We ran r²SCAN+rVV10 on the etch step (*O)3SiF + H2O(g) → (*O)2SiF(OH) + *OH (H2O breaking the Si-O back bond; biaxially strained by -4%) on α-cristobalite SiO₂(101) surface with 4.9 single silanols/nm² (1.50 nm² supercell) (remark: not checked against measurements) and found that its E_ads = E(surface + reactant) − E(surface) − E(reactant) is -0.71 eV and its reaction energy ΔEr (product relative to isolated reactants) is -0.37 eV.
We ran RPBE//r²SCAN+rVV10 on the etch step (*Si)(*SiH)2Si• + SF6(g) → (*Si)(*SiH)2SiF + SF5(g) (the dangling bond taking F from SF6) on H/Si(110) at a coverage of one H on every top-layer Si atom (1.25 nm² supercell) (remark: not checked against measurements) and found that its E_ads = E(surface + reactant) − E(surface) − E(reactant) is 0.02 eV, its net energy change from isolated reactants to isolated products is -1.74 eV, its reaction energy before product desorption (relative to isolated reactants) is -1.69 eV and its desorption energy of the gas-phase product is -0.04 eV.